crystal	space group	method	interband imaginary permittivity ε″ at 3 eV	interband imaginary permittivity ε″ at 5 eV
Zr3IrZn2	P-3m1	r2SCAN meta-GGA	11	11